Computed values

Q: What does r2SCAN give for the CsCl-type RuAl(110) / CsCl-type RhAl(110) junction (listed from the bottom up, strained by up to 0.1%, close-packed rows parallel) (remark: an idealized interface)?
A: The net QTAIM charge per unit area of the lower RuAl is -1.7 e/nm² and the net areal Bader charge of the upper RhAl layer is 1.7 e/nm².